Calculated properties

## C10H6Br2AgCl4N2 (P-1), at 1 GPa
HSE06+D3(BJ) results
remark: doubtful: the cell isn't fully relaxed
density of states N(E) averaged over approximately EF ± 0.4 eV: 0.112 states/eV per atom

## In₂PSb (P3m1)
r2SCAN results
GH: 25.23 GPa
Hill Young's modulus EH: 65.23 GPa
c11: 87.03 GPa
c12: 38.35 GPa
c13: 28.29 GPa
c33: 108.2 GPa

## Y2C3N6 (C2/m)
r2SCAN results
shortest C–neighbor distance in the first coordination shell: 1.210 Å
distance from C to its farthest first-shell neighbor: 1.242 Å

## Ru7Al (I4/mmm)
HSE06 results
volume: 13.4 Å³ per atom

## Nb₃InO₉ (P6mm)
PET-OMat-S (machine-learned potential) results
volume: 15.4 Å³ per atom

## K₄Co₇O₁₆ (P2₁)
PET-OMat-S (machine-learned potential) results
volume: 12.9 Å³ per atom

## Zr₂IrGa₃ (R-3m)
PBEsol results
volume: 16.4 Å³ per atom

## AgAu₂AsTe₄ (I-42m)
r2SCAN results
enthalpy of formation: 0.01 eV/atom

## Mn2IrCo2PdGa2 (P-4m2), +1.2% biaxial strain in the (001) plane
r2SCAN results
lattice parameter a: 4.261 Å
lattice parameter c: 5.824 Å
ρ: 10.46 g/cm³
mean NN distance: 2.576 Å
shortest Pd–neighbor distance in the first coordination shell: 2.586 Å
distance from Pd to its farthest first-shell neighbor: 2.590 Å

## NiPtCuAl₃ (Pmm2)
optB88-vdW results
density of states N(E) averaged over approximately EF ± 0.2 eV: 0.437 states/eV per atom

## SnMoS4, sheet, +1.6% biaxial strain in its plane
HSE06 results
conduction band minimum below the vacuum level: 5.92 eV

## MnRh₄CuGa₂ (P4/mmm)
SCAN results
total magnetic moment per atom: 0.53 μB/atom

## iron digermanide (P4/mmm), antiferromagnetic order between adjacent (100) planes
r2SCAN results
total magnetic moment per atom: 0.00 μB/atom

## NbWMoSe₆ (P3m1)
HSE06 results
density of states N(E) averaged over approximately EF ± 0.2 eV: 0.201 states/eV per atom

## Ti₃Ru₄Ni₂Al₃ (P-3m1), P-3m1 ordered phase, 33% dissimilar pairs
PBEsol+SOC results
remark: doubtful: it includes the strain energy of another functional's geometry
total energy with respect to the P-3m1 configuration with 67% unlike-atom pairs: -2.477 meV atom⁻¹

## bilayer strontium ruthenate (I4/mmm)
r2SCAN results
lattice parameter a: 3.945 Å
lattice parameter c: 20.34 Å
ρ: 6.054 g/cm³
mean NN distance: 2.124 Å
shortest O–neighbor distance in the first coordination shell: 1.972 Å
distance from O to its farthest first-shell neighbor: 1.997 Å
experiment: a = 3.89, c = 20.732 Å (body-centred tetragonal, n=2 Ruddlesden-Popper, single crystal)